Calculated properties

r2SCAN+U and HSE06 predicts that VAgP2O7 [P21/c] has a largest ωLO among the polar modes of 1253 cm⁻¹.
DFT (r2SCAN) gives marcasite FeTe2 [Pnnm] a largest ωLO among the polar modes of 307 cm⁻¹.
DFT (r2SCAN) predicts that TlH2PO3 [Pna21] has a largest ωLO among the polar modes of 2852 cm⁻¹.
r2SCAN+U and HSE06 gives MnMgB2O5 [P-1] a largest ωLO among the polar modes of 1547 cm⁻¹.
r2SCAN+U and HSE06 gives Fe2OF3 [Amm2] a largest ωLO among the polar modes of 708 cm⁻¹.
r2SCAN and r2SCAN+rVV10 gives Sr2Ba2P2O [I4/mmm] a largest ωLO among the polar modes of 387 cm⁻¹.
DFT (r2SCAN) gives Zr3Lu4O12 [P-1] a largest ωLO among the polar modes of 713 cm⁻¹.
DFT (r2SCAN) predicts that beta-ZnP2 [P21/c] has a largest ωLO among the polar modes of 468 cm⁻¹.
r2SCAN and r2SCAN+rVV10 predicts that Ba6Te5Se [C2/m] has a largest ωLO among the polar modes of 147 cm⁻¹.
DFT (r2SCAN) predicts that PtPdSr2O6 [R-3] has a largest ωLO among the polar modes of 599 cm⁻¹.
r2SCAN and r2SCAN+rVV10 predicts that BiBa3P [Pnma] has a largest ωLO among the polar modes of 244 cm⁻¹.
r2SCAN and HSE06 gives IrSr3LiO6 [C2/c] a largest ωLO among the polar modes of 693 cm⁻¹.
DFT (r2SCAN) predicts that RhBiF6 [R-3] has a largest ωLO among the polar modes of 581 cm⁻¹.
r2SCAN+U and PBEsol+U predicts that Sr3TiMo2O9 [C2] has a largest ωLO among the polar modes of 808 cm⁻¹.
DFT (r2SCAN) gives Zn2Si2AsP3 [C2] a largest ωLO among the polar modes of 505 cm⁻¹.
DFT (r2SCAN) gives CdMg5S6 [C2/m] a largest ωLO among the polar modes of 391 cm⁻¹.
DFT (r2SCAN) gives Hg3AsS4Cl [P63mc] a largest ωLO among the polar modes of 383 cm⁻¹.
r2SCAN and r2SCAN+rVV10 predicts that Hg3MgTe4 [P-43m] has a largest ωLO among the polar modes of 256 cm⁻¹.
r2SCAN and r2SCAN+rVV10 gives BiSbTe3 [P21/m] a largest ωLO among the polar modes of 171 cm⁻¹.
DFT (r2SCAN) predicts that WZnCa2N4 [Pmn21] has a largest ωLO among the polar modes of 925 cm⁻¹.
r2SCAN+U+rVV10 and HSE06 gives TiAuF6 [P-1] a largest ωLO among the polar modes of 761 cm⁻¹.
DFT (r2SCAN) predicts that SnMgAg2S4 [I-4] has a largest ωLO among the polar modes of 384 cm⁻¹.
r2SCAN and HSE06 predicts that CuMg2O3 [C2/m] has a largest ωLO among the polar modes of 728 cm⁻¹.
r2SCAN and r2SCAN+rVV10 predicts that Ge2OF4 [Cc] has a largest ωLO among the polar modes of 969 cm⁻¹.
r2SCAN+rVV10 and HSE06 gives NiS2C2N2 [C2/m] a largest ωLO among the polar modes of 2214 cm⁻¹.
DFT (r2SCAN) predicts that VScO4 [Cmcm] has a largest ωLO among the polar modes of 1016 cm⁻¹.
DFT (r2SCAN) gives CaSiTeO6 [P312] a largest ωLO among the polar modes of 827 cm⁻¹.
r2SCAN and r2SCAN+rVV10 predicts that vacancy-ordered double perovskite HfCs2I6 has a largest ωLO among the polar modes of 172 cm⁻¹.
r2SCAN and r2SCAN+rVV10 predicts that Ba2Mg2As3 [C2/m] has a largest ωLO among the polar modes of 306 cm⁻¹.
r2SCAN+U and HSE06 gives FeLiSi2O6 [C2/c] a largest ωLO among the polar modes of 1179 cm⁻¹.
DFT (r2SCAN) predicts that HoOCl [P4/nmm] has a largest ωLO among the polar modes of 587 cm⁻¹.
r2SCAN+U and HSE06 predicts that CoPtF6 [R-3] has a largest ωLO among the polar modes of 642 cm⁻¹.